Simulation summary

Na2ZrNbSi2O8(PO4) [Cc] was studied in DFT-r2SCAN, where its formation energy equals -2.89 eV per atom.
ZnCuKTe₂ [I4̄m2] was studied in r²SCAN+rVV10, where its formation energy equals -0.62 eV per atom.
Within r²SCAN+rVV10, MoBiO₄ [P2₁/c] is found to have a formation energy of -1.84 eV per atom.
AlNbSc₂B₈ [P6/mmm] was studied in DFT-r2SCAN, where its formation energy equals -0.71 eV per atom.
Within r²SCAN+rVV10, HgK₂GeTe₄ [I4̄2m] is found to have a formation energy of -0.63 eV per atom.
Ga₃₁YO₄₈ [P1] was studied in r²SCANh, where its formation energy equals -2.08 eV per atom.
RuZn₉Mg₁₇O₂₇ [R3m] was studied in DFT-r2SCAN, where its formation energy equals -2.39 eV per atom.
ZrTa2C2 [Immm] was studied in DFT-r2SCAN, where its formation energy equals -0.76 eV per atom.